{"formula": "hexagonal La2O3(0001)", "case": "6.2 Å thick film", "xc": "PBE+D3", "specific surface energy [J/m²]": 0.9}
{"formula": "Al4SiO8", "sg": "C2/m, #12", "case": "neutral missing oxygen atom (next to 4 Al), 26-atom cell, μi = μi(pure element)", "xc": "LAK", "remark": "doubtful: it includes the strain energy of another functional's geometry", "formation energy E_f [eV]": 7.4}
{"formula": "Ta2WCN2", "sg": "Amm2, #38", "xc": "PBEsol", "formation enthalpy [eV per atom]": -0.9}
{"formula": "Sr3P4", "sg": "Cc, #9", "case": "phosphorus-site sulfur (8-fold site), 1 in every 16 substituted", "xc": "PBE", "remark": "doubtful: it includes the strain energy of another functional's geometry", "substitution energy E_sub [eV]": -0.1}
{"formula": "alpha-Zr", "sg": "P63/mmc", "case": "(0001) surface, 15.4 Å film", "xc": "EAM (force field)", "specific surface energy [J/m²]": 1.5, "experimental value": "Zr (α (hcp), P63/mmc): mean surface energy 1.9 J/m²"}
{"formula": "Ba3SnO5", "sg": "I4/mcm, #140", "xc": "MACE-MPA-0+D3(BJ) (machine-learned potential)", "mean atomic volume [Å³ per atom]": 19}
{"formula": "La2BiO2(101)", "sg": "I4/mmm, #139", "case": "7.7 Å thick film", "xc": "r2SCAN", "remark": "doubtful: it includes the strain energy of another functional's geometry", "specific surface energy [J/m²]": 0.9}
{"formula": "C", "sg": "Fd-3m", "case": "neutral H interstitial, 54-atom cell, from the pure elements", "xc": "PBEsol", "formation energy E_f [eV]": 5.2}
{"formula": "Sc2GaAlN4", "sg": "I-4", "case": "Pb substituting for Sc (site 2 of 2), 10% Pb", "xc": "PBE", "calculated widest gap in the density of states around EF [eV]": 1.788, "calculated HOMO-LUMO energy gap ΔEHL [eV]": 0.000}
{"formula": "ordered InTe0.5Se0.25S0.25", "sg": "Pm, #6", "xc": "HSE06@PBE", "calculated electronic band gap [eV]": 0.8}
{"formula": "InSn(10-10)", "sg": "P6_3/mmc, #194", "case": "15.9 Å thick film", "xc": "PBEsol", "remark": "doubtful: it includes the strain energy of another functional's geometry", "specific surface energy [J/m²]": 0.5}
{"formula": "Cd4As2S(11-20)", "sg": "P3m1, #156", "case": "4.4 Å thick film", "xc": "r2SCAN", "calculated electronic band gap [eV]": 2.1}
{"formula": "vacancy-ordered double perovskite Rb2TiCl6", "sg": "Fm-3m", "case": "(111) surface, 11.8 Å film", "xc": "LDA", "remark": "doubtful: it includes the strain energy of another functional's geometry", "specific surface energy [J/m²]": 0.1}
{"formula": "ordered Mg0.5Zn0.5S0.5Se0.5(11-20)", "sg": "R3m, #160", "case": "4.0 Å thick film", "xc": "WC", "electron affinity χ [eV]": 3.2}
{"formula": "RuSe2", "sg": "Pa-3", "case": "(001) surface, 11.9 Å film", "xc": "LDA", "ionization potential [eV]": 5.2}
{"formula": "4H-SnS2", "sg": "P63mc", "case": "sheet, 3 layers", "xc": "PBEsol+D3(BJ)", "remark": "doubtful", "electron affinity χ [eV]": 5.5, "experimental value": "SnS2 (P-3m1): electron affinity 4.2 eV"}
{"formula": "Au2O3(010)", "sg": "Fdd2, #43", "case": "9.6 Å thick film", "xc": "PBEsol", "calculated electronic band gap [eV]": 0.2}
{"formula": "alpha-ZrSi(001)", "sg": "Pnma, #62", "case": "10.6 Å thick film", "xc": "BLYP", "WF [eV]": 3.2}
{"formula": "ordered Mg0.8Zn0.2O", "sg": "R-3m, #166", "case": "oxygen-site hydrogen (site 3 of 3), 1 in every 20 substituted", "xc": "LDA", "remark": "doubtful: it includes the strain energy of another functional's geometry", "substitution energy E_sub [eV]": 6.5}
{"formula": "CdZn2S2Se", "sg": "P3m1, #156", "xc": "r2SCAN", "mean atomic volume [Å³ per atom]": 22}
{"formula": "InAu2BiSb2", "sg": "R3m, #160", "case": "neutral missing gold atom (8-fold site), 24-atom cell, μi = μi(pure element)", "xc": "PBE", "formation energy E_f [eV]": 0.5}
{"formula": "ordered In0.5Ga0.5AlO3", "sg": "R3, #146", "xc": "SevenNet-0 (machine-learned potential)", "bulk modulus B [GPa]": 160}
{"formula": "AuGaO3", "sg": "Cc", "case": "(010) surface, 6.3 Å film", "xc": "PBEsol", "average nearest-neighbour interatomic distance [Å]": 1.883, "z_max − z_min of the slab's atomic positions [Å]": 4.881, "minimum nearest-neighbour distance [Å]": 1.793}
{"formula": "ordered TiGe0.5Si1.5", "sg": "C222, #21", "case": "silicon-site gallium (site 1 of 3), 16.7% Ga doping", "xc": "PBEsol", "electronic density of states near the Fermi level (within about 0.4 eV) [states/eV per atom]": 0.448}
{"formula": "FeCoMn2", "sg": "F-43m", "xc": "MEAM (force field)", "mean atomic volume [Å³ per atom]": 12}
{"formula": "Pb2LaPO6", "sg": "Fm-3m, #225", "xc": "RPBE", "calculated electronic band gap [eV]": 2.2}
{"formula": "MnFe2Co", "sg": "Imm2, #44", "xc": "PET-OMat-S (machine-learned potential)", "bulk modulus B [GPa]": 140}
{"formula": "InAlSb2", "sg": "P3m1", "case": "(11-20) surface, 6.7 Å film", "xc": "rSCAN", "ionization potential [eV]": 5.2}
{"formula": "WC-type NbN", "sg": "P-6m2", "case": "(11-20) surface, 10.4 Å film", "xc": "PBE", "WF [eV]": 4.0, "experimental value": "NbN (phase not stated): work function 3.92 eV"}
{"formula": "SrCdF4(11-20)", "sg": "R-3m, #166", "case": "7.9 Å thick film", "xc": "PET-MAD-S 1.6 (machine-learned potential)", "specific surface energy [J/m²]": 0.6}
{"formula": "ordered KAu4Sn1.5Ge0.5", "sg": "Fmm2, #42", "xc": "PBE", "theoretical density [g/cm³]": 10.23, "average nearest-neighbour interatomic distance [Å]": 2.854, "lattice parameter along the a axis [Å]": 8.298, "unit-cell parameter b [Å]": 12.72, "lattice parameter c [Å]": 12.81, "average distance d_avg from Sn to the 8 nearest atoms [Å]": 2.947}
{"formula": "BiSbSeTe2", "case": "sheet", "xc": "PBE", "calculated electronic band gap [eV]": 0.8}